We ran r2SCAN+U on Ba2TiTaO6 (#71) and found that its linear pressure coefficient of E_g is -32.2 meV/GPa, its computed volume deformation potential of the band gap a_V is 5.31 eV, its computed direct-gap volume deformation potential a_V is 4.54 eV, its d(log moment)/d(log volume) is 0.58 and its bulk modulus of elasticity is 165 GPa.
When rubidium niobate (RbNbO3) (#99) is calculated with r²SCAN, the linear pressure coefficient of E_g is 16.4 meV/GPa, the computed volume deformation potential of the band gap a_V is -0.58 eV, the computed direct-gap volume deformation potential a_V is -0.01 eV and the bulk modulus of elasticity is 35.2 GPa.
When Ge19P4Br4 clathrate is calculated with r²SCAN, the linear pressure coefficient of E_g is 60.3 meV/GPa, the computed volume deformation potential of the band gap a_V is -4.58 eV, the computed direct-gap volume deformation potential a_V is -4.68 eV and the bulk modulus of elasticity is 75.9 GPa.
We ran r2SCAN+rVV10 on Na3GdBr6 (P21/c) and found that its linear pressure coefficient of E_g is 15.8 meV/GPa, its computed volume deformation potential of the band gap a_V is -0.33 eV, its computed direct-gap volume deformation potential a_V is -0.49 eV, its d(log moment)/d(log volume) is 0.01 and its bulk modulus of elasticity is 20.6 GPa.